Computed values

Cs2InGaH4 [P21/m] by HSE => computed band gap 1.05 eV
CuZr2NbS6 [P312] by r²SCAN+rVV10 => net moment 0.00 μB per atom
ZrI2 [Pnma] by r²SCAN+rVV10 => density 5.91 g/cm³, energy above competing phases -57 meV/atom, cohesive energy 4.01 eV/atom
BeTiN2 [Pna21] by GGA-PBE => net moment 0.00 μB per atom
TaMn6Ir6 [Cmmm] by r²SCAN => largest atomic moment 3.76 μB, magnetisation 0.00 T, size of the spin polarisation at Fermi level 0.0 %, lead of parallel spins over the best other order -387.7 meV per magnetic atom
Na3BS3 [R-3c] by GGA-PBE => computed band gap 2.24 eV
LiAuCl2 [P63/mmc] by r²SCAN+D4 => volume 20.9 Å³ per atom
K3Tl7Cl10 [Cm] by r²SCAN+rVV10 => density 4.57 g/cm³, energy above competing phases 75 meV/atom, cohesive energy 3.08 eV/atom